Compound & Space group & System & Method & Remark & Result \\
\hline
FePt$_5$ & No. 65 & ferromagnetic configuration & DFT (r2SCAN) & - & DOS near E$_F$ (about ±0.4 eV) 0.764 states/eV per atom; spin polarization around the Fermi energy -16.74 %; largest single-site spin moment (m$_{max}$) 3.489 Bohr magnetons \\
Ag$_3$VSe$_4$ & No. 44 & - & DFT-PBEsol & - & DOS near E$_F$ (about ±0.4 eV) 0.330 states/eV per atom; spin polarization around the Fermi energy -6.38 %; largest single-site spin moment (m$_{max}$) 0.550 Bohr magnetons \\
CrHg$_3$ & No. 139 & - & DFT (LDA) & not the ground state & DOS near E$_F$ (about ±0.4 eV) 0.528 states/eV per atom; highest phonon frequency at q = 0 for the cell used in the calculation 134.1 1/cm; largest single-site spin moment (m$_{max}$) 3.826 Bohr magnetons; magnetocrystalline anisotropy energy (positive for an easy axis) -0.055 meV per atom; MCA energy density (+ easy axis, − easy plane) -0.460 MJ/m³; orbital magnetic moment of the most magnetic element -0.100 Bohr magnetons \\
Nb$_4$O$_5$ & No. 137 & (100) plane strained biaxially by +2.4%, remaining dimensions unchanged & MGGAC & - & DOS near E$_F$ (about ±0.4 eV) 0.318 states/eV per atom \\
HfTiZr$_2$O$_2$ & No. 1 & 3 GPa & WC & - & DOS near E$_F$ (about ±0.4 eV) 0.385 states/eV per atom \\
Ti5Co6Ni & Immm & at 4.5 GPa & DFT (LDA) & - & DOS near E$_F$ (about ±0.4 eV) 0.802 states/eV per atom \\
Au7AgPdSn3 & Imm2 & - & DFT (r2SCAN) & - & DOS near E$_F$ (about ±0.4 eV) 0.270 states/eV per atom \\
PtFe$_6$Ni$_7$ & No. 123 & - & DFT-PBEsol & - & DOS near E$_F$ (about ±0.4 eV) 0.926 states/eV per atom; spin polarization around the Fermi energy -33.81 %; largest single-site spin moment (m$_{max}$) 2.611 Bohr magnetons \\
Nb$_{11}$Ru & No. 71 & +3% [010] uniaxial strain, lateral dimensions fixed & DFT-PBEsol & - & DOS near E$_F$ (about ±0.4 eV) 1.128 states/eV per atom; total energy per atom referenced to zero strain 12.60 meV per atom; uniaxial stress (tension positive) 8.384 GPa \\
Zr3Ni4Ge4 & Immm & -1.2% biaxial strain in the (001) plane & DFT-PBEsol & - & DOS near E$_F$ (about ±0.4 eV) 0.440 states/eV per atom; total energy per atom referenced to zero strain 4.983 meV per atom; average in-plane normal stress (+ tensile, − compressive) -4.332 GPa \\
Ge$_3$Bi$_2$Te$_6$ & No. 160 & uniaxially strained by +1.5% along [11$\bar{2}$0] & rVV10 & - & DOS near E$_F$ (about ±0.4 eV) 0.234 states/eV per atom; total energy per atom referenced to zero strain 0.927 meV per atom; uniaxial stress (tension positive) 0.629 GPa \\
SiCoGe & No. 62 & - & LAK & - & DOS near E$_F$ (about ±0.4 eV) 0.564 states/eV per atom \\
Pt$_3$PdSe$_8$ & No. 166 & - & r²SCAN+D3(BJ) & - & DOS near E$_F$ (about ±0.4 eV) 0.137 states/eV per atom \\
ZrTiCo$_2$ & No. 123 & P4/mmm-type order, 67% pairs of dissimilar atoms & DFT (r2SCAN) & - & DOS near E$_F$ (about ±0.4 eV) 0.618 states/eV per atom; spin polarization around the Fermi energy 57.06 %; largest single-site spin moment (m$_{max}$) 1.440 Bohr magnetons; relative energy vs. Fm$\bar{3}$m ordering 2.863 meV per atom \\
Au$_6$InSn & No. 65 & - & rMS-RPBEl & - & DOS near E$_F$ (about ±0.4 eV) 0.345 states/eV per atom \\
La$_2$Rh$_2$SiGeN$_2$ & No. 74 & 5 GPa & DFT-PBEsol & - & DOS near E$_F$ (about ±0.4 eV) 0.372 states/eV per atom \\